Computed values

PET-MAD predicts that a SnTi$_{3}$C$_{2}$ MAX phase(0001) slab [P6$_{3}$/mmc] has an E$_{ads}$(H$_{2}$O, molecular) (MLIP energies and geometries) of -0.95 eV.
PET-MAD gives an AlCdSbS(11$\bar{2}$0) slab [R3m] an E$_{ads}$(H$_{2}$O, molecular) (MLIP energies and geometries) of -1.07 eV.
PET-MAD predicts that the (131) face of tantalum iron boride (TaFeB$_{3}$) [Cmcm] has an E$_{ads}$(H$_{2}$O, molecular) (MLIP energies and geometries) of -0.93 eV.
PET-MAD gives the (110) surface of In2Si2O7 [C2/m] an E$_{ads}$(H$_{2}$O, molecular) (MLIP energies and geometries) of -1.21 eV.
PET-MAD gives the (110) face of gadolinium hafnium oxide (Gd$_{2}$Hf$_{2}$O$_{7}$) [Fd$\bar{3}$m] an E$_{ads}$(H$_{2}$O, molecular) (MLIP energies and geometries) of -1.06 eV.
PET-MAD gives the (010) face of titanium tin oxide (Ti$_{2}$Sn$_{3}$O$_{10}$) [Cmm2] an E$_{ads}$(H$_{2}$O, molecular) (MLIP energies and geometries) of -1.06 eV.
PET-MAD predicts that the (100) surface of Ti3TlN [Pm-3m] has an E$_{ads}$(H$_{2}$O, molecular) (MLIP energies and geometries) of -0.75 eV.
PET-MAD gives the (110) surface of Fe3PdAs8 [P2/m] an E$_{ads}$(H$_{2}$O, molecular) (MLIP energies and geometries) of -0.45 eV.
PET-MAD gives an intermetallic Cu$_{3}$Au$_{2}$(121) slab [P4/m] an E$_{ads}$(H$_{2}$O, molecular) (MLIP energies and geometries) of -0.43 eV.
PET-MAD predicts that the (001) face of hafnium cobalt silicide (HfCo$_{3}$Si$_{2}$) [Pmmn] has an E$_{ads}$(H$_{2}$O, molecular) (MLIP energies and geometries) of -1.02 eV.
PET-MAD gives the (01$\bar{1}$5) face of tantalum niobium carbide (Ta$_{2}$NbC$_{2}$) [R$\bar{3}$m] an E$_{ads}$(H$_{2}$O, molecular) (MLIP energies and geometries) of -0.97 eV.
PET-MAD predicts that the (131) face of chromium boride (Cr$_{5}$B$_{6}$) [Cmmm] has an E$_{ads}$(H$_{2}$O, molecular) (MLIP energies and geometries) of -0.78 eV.
PET-MAD predicts that a perovskite IrCaO$_{3}$(010) slab has an E$_{ads}$(H$_{2}$O, molecular) (MLIP energies and geometries) of -1.32 eV.
PET-MAD predicts that an intermetallic Fe$_{2}$Ni$_{5}$Ga(110) slab [Fmmm] has an E$_{ads}$(H$_{2}$O, molecular) (MLIP energies and geometries) of -0.85 eV.
PET-MAD predicts that the (110) face of tungsten molybdenum silicide (WMoSi$_{4}$) [P4/mmm] has an E$_{ads}$(H$_{2}$O, molecular) (MLIP energies and geometries) of -1.03 eV.